Simulation summary

Within r2SCAN+rVV10, Te0.49Si0.31Ge0.2 glass (remark: a learned potential made the glass) is found to have a mean Z*_Ge of 1.47 e, a mean Z*_Si of 1.06 e and a mean Z*_Te of -1.26 e.